Calculations on a Ru atom (in C14H17Ru; bonded to 8 C, and to 2 Al and Ru of the surface) of reacted Ru(EtCp)2 (split into C14H17Ru (on Al and Ru) and H (on Ru)) on clean RuAl(110) surface (coverage 1.00 per nm²) with RPBE ΔSCF on r2SCAN+rVV10 geometries (remark: not checked against measurements; other products may be lower; less sure for a transition metal in a compound) yield a core-level Ru 3d5/2 binding-energy shift (relative to Ru bonded to 10 C in gaseous Ru(EtCp)2, after adding the adsorbate-free surface's work function) of -0.78 eV.